First-principles data

FeF2 [Pa-3]
functional: LMBJ
remark: doubtful
calculated max. energy gap near EF: 3.402 eV

Ag4 Cd1 Ge2 S7 [Cc], chlorine replacing sulfur (site 6 of 7), 1 in 14
functional: DD-r2SCANH
calculated max. energy gap near EF: 1.300 eV
calculated energy of the lowest unoccupied state relative to the highest occupied state: 1.300 eV
net μ_spin per cell: 1 μ_B
largest atomic spin magnetic moment: 0.258 μ_B

H2 Li1 N1, nickel replacing lithium in a sheet, 12.5% Ni
functional: HSE12s
remark: doubtful: the cells may differ in a second way, such as a distortion that only some of them made, so their differences needn't come from the stated change
calculated max. energy gap near EF: 2.772 eV
calculated energy of the lowest unoccupied state relative to the highest occupied state: 2.772 eV

Fe2 O5 Ti1 [C2/c], nickel replacing iron, 1 in 8
functional: DD-r2SCANH
calculated max. energy gap near EF: 1.250 eV
calculated energy of the lowest unoccupied state relative to the highest occupied state: 1.250 eV
net μ_spin per cell: 2 μ_B
largest atomic spin magnetic moment: 3.962 μ_B
experiment: undoped Fe2 O5 Ti1 (pseudobrookite, Cmcm): band gap 2.3 eV

Cd1 Mg1 Se1 Te1 [Cc]
functional: DFT-HSE06
calculated max. energy gap near EF: 2.288 eV
calculated energy of the lowest unoccupied state relative to the highest occupied state: 2.288 eV

delafossite CuInO2 [R-3m], tungsten replacing copper, 1 in 7
functional: DFT-HSE06
remark: doubtful: the run may have ended in a false, metastable or unconverged electronic or spin state
calculated max. energy gap near EF: 0.647 eV
calculated energy of the lowest unoccupied state relative to the highest occupied state: 0.647 eV
net μ_spin per cell: 1 μ_B
largest atomic spin magnetic moment: 0.618 μ_B

Co3 Cr1 Mg2 S8 [R-3m], tin replacing cobalt, 1 in 6
functional: r2SCAN+rVV10
remark: not the ground state
calculated max. energy gap near EF: 0.678 eV
calculated energy of the lowest unoccupied state relative to the highest occupied state: 0.000 eV

As1 Ga4 P2 Sb1 [Pm]
functional: mBEEF
calculated max. energy gap near EF: 0.291 eV
calculated energy of the lowest unoccupied state relative to the highest occupied state: 0.291 eV

In3 N5 Sc2 [R3m], neutral scandium-site vacancy (site 2 of 2), 30-atom cell
functional: DFT-HSE06
remark: doubtful: the k-mesh, or the interpolation on it, may be too coarse
calculated max. energy gap near EF: 0.344 eV
calculated energy of the lowest unoccupied state relative to the highest occupied state: 0.344 eV

Hf1 O8 Si1 Sn2 [I-4m2], germanium replacing silicon, 1 in 4
functional: DFT-HSE06
calculated max. energy gap near EF: 4.095 eV
calculated energy of the lowest unoccupied state relative to the highest occupied state: 4.095 eV

Sn3Ge2SiN8 [R3m], neutral N vacancy (site 3 of 4), 56-atom cell
functional: DFT (LDA)
remark: doubtful: the moment doesn't fit the electron count, so bands are partly filled on this k-mesh
calculated max. energy gap near EF: 0.801 eV
calculated energy of the lowest unoccupied state relative to the highest occupied state: 0.000 eV

Ba3Ti2SnO9 [P-3m1]
functional: DFT-HSE06
calculated max. energy gap near EF: 4.029 eV
calculated energy of the lowest unoccupied state relative to the highest occupied state: 4.029 eV